LAK on r2SCAN geometries gives a Zn atom (bonded to 4 O; 3.31 Å from the defect) at an O vacancy holding one H (charge -1; as H on metal; the missing O was bonded to 1 In, 1 Ga and 2 Zn; nearest metals Zn at 1.6 Å, Zn at 1.9 Å, Ga at 2.2 Å, In at 2.6 Å and Ga at 3.0 Å) in a-InGaZnO4 (cooling rate 3 K/ps) (remark: such values missed their lab check; a learned potential made the glass; metals trap two of the electrons, and in HSE06 such forms are almost never as stable as charge +1; the sign means little, as η is near 1) a ⁶⁷Zn C_Q of 25.5 MHz.